First-principles data

crystal; symmetry; case; method; result
C₄H₆Cl₁₀Ge₄; P1̄; +1% [010] uniaxial strain; HSE06+D3; "distance from C to its farthest first-shell neighbor 1.097 Å; average transverse strain -0.625 %"
C₄H₅F₃O₃; P1̄; at 6 GPa; HSE06+D3; "distance from C to its farthest first-shell neighbor 1.522 Å; volumetric change -19.01 %"
C12H12Cl4AuN2; P-1; -; r²SCAN+D3(BJ); distance from C to its farthest first-shell neighbor 1.446 Å
C₆H₁₂O₆Re₂S₂; P1̄; at 2 GPa; r²SCAN+rVV10; distance from C to its farthest first-shell neighbor 1.096 Å
C₆F₄I₂; P2₁/c; at 2 GPa; HSE06+D3; "distance from C to its farthest first-shell neighbor 1.382 Å; volumetric change -14.42 %"
silver dicyanamide (AgC₂N₃); Pnma; at 4 GPa; r²SCAN; "distance from C to its farthest first-shell neighbor 1.286 Å; volumetric change -14.08 %"
Sn₃SiC; Ima2; -; r²SCAN; distance from C to its farthest first-shell neighbor 1.678 Å
C₃Se₈; P1̄; at 1.5 GPa; r²SCAN+D3(BJ); "distance from C to its farthest first-shell neighbor 1.861 Å; volumetric change -7.786 %"
C₂₇H₂₂N₂O; P1̄; -; rVV10; distance from C to its farthest first-shell neighbor 1.531 Å
C₈H₅ClN₄; P1̄; -; r²SCAN+D3(BJ); distance from C to its farthest first-shell neighbor 1.472 Å
C₁₆H₆Cl₂N₄; P2₁/c; at 1.5 GPa; r²SCAN+D3(BJ); "distance from C to its farthest first-shell neighbor 1.489 Å; volumetric change -8.518 %"
C₁₅H₁₀O₂; P1̄; at 3 GPa; HSE06+D3; "distance from C to its farthest first-shell neighbor 1.472 Å; volumetric change -14.34 %"
monoclinic silver(I) carbonate; -; -0.75% [100] uniaxial strain; r²SCAN; "distance from C to its farthest first-shell neighbor 1.302 Å; average transverse strain 0.169 %"
C₁₆H₁₁IO; P1; at 2 GPa; r²SCAN+D3(BJ); "distance from C to its farthest first-shell neighbor 1.497 Å; volumetric change -12.92 %"
CF₅NS₂; P1̄; -; HSE06+D3; distance from C to its farthest first-shell neighbor 1.215 Å
C₆H₁₀S₂; P2₁/c; biaxial ε_∥ = -1.5%, (001) plane; HSE06+D3; distance from C to its farthest first-shell neighbor 1.095 Å